{"formula": "TlCuZrN2", "sg": "P-4m2, No. 115", "case": "neutral interstitial Zr (Zr_i), 40-atom supercell, elemental reference states", "xc": "r²SCAN", "formation energy [eV]": -2.6}